First-principles data

Zn3Si2S7 (P1)
functional: derived from the RPA on formation and cohesion (on PBEsol's orbitals)
random-phase approximation (RPA) formation energy E_f normalized per S atom: -1.45 eV